Calculated properties

1. ordered IrSi0.25Ge0.75 (space group R3), Sb dopant on a Si site, 1 out of 4: PW91 (remark: doubtful: the average over energy may be far from the value at the Fermi level itself, and can even change the other way) density of states N(E) averaged over approximately E_F ± 0.4 eV 0.244 states/eV per atom
2. NbYBe2SiGe (space group P3m1), Sb dopant on a Si site, Sb doping level: 11.1%: r2SCAN meta-GGA density of states N(E) averaged over approximately E_F ± 0.4 eV 0.237 states/eV per atom
3. ordered Si0.5Ge0.25Sn0.25 (space group P3m1), neutral interstitial H atom, periodic cell with 32 atoms: DFT-LDA density of states N(E) averaged over approximately E_F ± 0.4 eV 0.138 states/eV per atom
4. NiCo2Si6 (space group P-3m1), Fe dopant on a Co site, Fe doping level: 25%: rSCAN density of states N(E) averaged over approximately E_F ± 0.4 eV 0.310 states/eV per atom
5. BiSb3Te6 (space group Cm), neutral vacancy on the Te sublattice (site 4 of 6), periodic cell with 30 atoms: DFT-LDA density of states N(E) averaged over approximately E_F ± 0.4 eV 0.270 states/eV per atom
6. C16 CuAl2, neutral vacancy on the Cu sublattice, periodic cell with 24 atoms: r2SCAN meta-GGA density of states N(E) averaged over approximately E_F ± 0.4 eV 0.344 states/eV per atom
7. Al2Ti5C3 MAX phase, Nb dopant on a Ti site (site 1 of 3), Nb doping level: 6.67%: SCAN density of states N(E) averaged over approximately E_F ± 0.4 eV 0.326 states/eV per atom
8. Sn2Si4C5Ge (space group Pm), In substituting for Sn (4-fold site), 1 in 4: DFT (PBEsol) density of states N(E) averaged over approximately E_F ± 0.4 eV 0.103 states/eV per atom
9. In2Sn2Au (space group C222), As dopant on an In site (site 2 of 2), As doping level: 25%: r2SCAN+rVV10 density of states N(E) averaged over approximately E_F ± 0.4 eV 0.388 states/eV per atom
10. PtTe (space group R-3m), +1% biaxial strain in the (0001) plane: rev-vdW-DF2 density of states N(E) averaged over approximately E_F ± 0.4 eV 0.483 states/eV per atom
11. Nb5C2N3 (space group P-6m2), Si substituting for C, 1 in 8: DFT (PBE) density of states N(E) averaged over approximately E_F ± 0.4 eV 0.451 states/eV per atom
12. ordered Cu3Sn0.5Ge0.5 (space group Pmm2): r2SCAN meta-GGA density of states N(E) averaged over approximately E_F ± 0.4 eV 0.246 states/eV per atom
13. NbFeBa2O6 (space group P4/mmm), neutral vacancy on the O sublattice (next to 1 Fe and 1 Nb), periodic cell with 30 atoms: DFT (PBEsol) (remark: not the ground state) density of states N(E) averaged over approximately E_F ± 0.4 eV 0.235 states/eV per atom, spin polarisation in the vicinity of the Fermi level -57.10 %, net magnetic moment of the simulation cell (spin only) 11.03 μB, maximum spin magnetic moment on a single atom 3.285 μB
14. PbVO3 (space group P4mm): DFT-LDA density of states N(E) averaged over approximately E_F ± 0.4 eV 0.394 states/eV per atom, spin polarisation in the vicinity of the Fermi level 93.07 %, maximum spin magnetic moment on a single atom 1.064 μB
15. Al12Mo2WTi (space group P-1): DFT (PBE) density of states N(E) averaged over approximately E_F ± 0.4 eV 0.324 states/eV per atom
16. WNbSSe3 (space group P3m1), neutral W antisite on the Se site (site 2 of 3), periodic cell with 24 atoms: rev-vdW-DF2 density of states N(E) averaged over approximately E_F ± 0.4 eV 0.555 states/eV per atom
17. Cu2Mg (space group R-3m), Fe dopant on a Cu site (site 2 of 2), -1.5% equibiaxial strain parallel to (111), Fe doping level 6.25%: DFT (PBEsol) density of states N(E) averaged over approximately E_F ± 0.4 eV 0.458 states/eV per atom, spin polarisation in the vicinity of the Fermi level -18.10 %, net magnetic moment of the simulation cell (spin only) 2.139 μB, maximum spin magnetic moment on a single atom 2.253 μB
18. Al: r2SCAN meta-GGA density of states N(E) averaged over approximately E_F ± 0.4 eV 0.383 states/eV per atom
19. MoTiS3Se (space group P3m1): GFN1-xTB (tight binding) (remark: doubtful: it relaxed to a cell whose proportions differ from the given one's by over 8%) density of states N(E) averaged over approximately E_F ± 0.4 eV 0.401 states/eV per atom
20. Al2AgPd4Li (space group R-3m), Cu dopant on an Ag site, 1 out of 4: DFT (PBEsol) (remark: doubtful) density of states N(E) averaged over approximately E_F ± 0.4 eV 0.382 states/eV per atom
21. AlGaNAs (space group P3m1), S dopant on an As site, S doping level: 11.1%: DFT (PBE) density of states N(E) averaged over approximately E_F ± 0.4 eV 0.096 states/eV per atom
22. Ti2CN (space group R-3m): LAK density of states N(E) averaged over approximately E_F ± 0.4 eV 0.289 states/eV per atom
23. Ge2Si4C (space group Cm): PBE+D3 density of states N(E) averaged over approximately E_F ± 0.4 eV 0.061 states/eV per atom
24. IrMn3N (space group R-3m): DFT-LDA (remark: not the ground state) density of states N(E) averaged over approximately E_F ± 0.4 eV 1.521 states/eV per atom, spin polarisation in the vicinity of the Fermi level 23.94 %, maximum spin magnetic moment on a single atom 1.978 μB
25. TaSi4C5 (space group Imm2), P dopant on a Si site (site 2 of 2), P doping level: 12.5%: DFT (PBE) density of states N(E) averaged over approximately E_F ± 0.4 eV 0.228 states/eV per atom
26. Au3Cu (space group Cmmm): DFT (PBE) density of states N(E) averaged over approximately E_F ± 0.4 eV 0.284 states/eV per atom
27. Nb2Ti5N7 (space group C2/m), neutral vacancy on the Ti sublattice (site 1 of 3), periodic cell with 42 atoms: r2SCAN meta-GGA density of states N(E) averaged over approximately E_F ± 0.4 eV 0.394 states/eV per atom
28. Mo, substitutional vanadium atom, 1 out of 32: r2SCAN meta-GGA density of states N(E) averaged over approximately E_F ± 0.4 eV 0.593 states/eV per atom
29. Fe2CoNiAl4 (space group P4/mmm): WC density of states N(E) averaged over approximately E_F ± 0.4 eV 0.561 states/eV per atom
30. GaMoMg14 (space group Amm2), neutral vacancy on the Mg sublattice (site 4 of 7), periodic cell with 32 atoms: DFT (PBEsol) density of states N(E) averaged over approximately E_F ± 0.4 eV 0.550 states/eV per atom
31. V3NbO8 (space group C222): DFT (PBEsol) density of states N(E) averaged over approximately E_F ± 0.4 eV 0.593 states/eV per atom, spin polarisation in the vicinity of the Fermi level 94.11 %, maximum spin magnetic moment on a single atom 1.300 μB
32. SnSi3Ge3C (space group Cm): GFN1-xTB (tight binding) density of states N(E) averaged over approximately E_F ± 0.4 eV 0.161 states/eV per atom